DFT results

rVV10 run on 4H-NbSe2 (space group P-6m2), Zr substituting for Nb (site 3 of 3), 1 in 12 finished: electronic DOS in a window of about ±0.4 eV centered on the Fermi energy = 0.749 states/eV per atom
LDA run on Cu₄LaP₃ (space group P4/mmm, tetragonal) finished: electronic DOS in a window of about ±0.4 eV centered on the Fermi energy = 0.358 states/eV per atom
GGA-PBEsol run on Cr₂Ti (space group Fd3̄m, cubic) finished: electronic DOS in a window of about ±0.4 eV centered on the Fermi energy = 0.651 states/eV per atom
r²SCAN run on Sn₈Ge₇Si (space group P1, triclinic) finished: electronic DOS in a window of about ±0.4 eV centered on the Fermi energy = 0.096 states/eV per atom
mBEEF run on BiPd₁₂Y₃ (space group P4/mmm, tetragonal), neutral Y self-interstitial (Yᵢ), 32-atom cell finished: electronic DOS in a window of about ±0.4 eV centered on the Fermi energy = 0.318 states/eV per atom
HSE run on AlMo₂Nb₂C₃ (space group P6₃/mmc, hexagonal), P-on-C substitution (P_C) (next to 3 Mo and 3 Nb), 4.17% P finished: electronic DOS in a window of about ±0.4 eV centered on the Fermi energy = 0.367 states/eV per atom
HISS run on Sc3Te4 (space group Cmmm) finished: electronic DOS in a window of about ±0.4 eV centered on the Fermi energy = 0.300 states/eV per atom
optPBE-vdW run on FeMnSi₂ (space group P4/mmm, tetragonal), Ru-on-Fe substitution (Ru_Fe), 1 in 8 finished: electronic DOS in a window of about ±0.4 eV centered on the Fermi energy = 0.717 states/eV per atom
r²SCAN run on Sc₅Y₃C₂N₂S₄ (space group Cm, monoclinic) finished: electronic DOS in a window of about ±0.4 eV centered on the Fermi energy = 0.250 states/eV per atom, ΔE_mix vs. P2/m Y₄CNS₂ and P2/m Sc₄CNS₂ = 36.11 meV per atom
r²SCAN+SOC run on W₄TiSi₁₀ (space group I4/mmm, tetragonal) finished: electronic DOS in a window of about ±0.4 eV centered on the Fermi energy = 0.186 states/eV per atom
HSE run on RuIr3Si2 (space group Pmc21), Fe substituting for Ir (next to 6 Ir, 2 Ru and 5 Si), 1 in 12 finished: electronic DOS in a window of about ±0.4 eV centered on the Fermi energy = 0.300 states/eV per atom, electron spin polarization in an energy window around EF = 1.47 %, total magnetic moment per cell = 3.725 μ_B, maximum local spin moment = 3.385 μ_B
r²SCAN run on Zr₃Sc₅N₈ (space group R3̄m, rhombohedral) finished: electronic DOS in a window of about ±0.4 eV centered on the Fermi energy = 0.198 states/eV per atom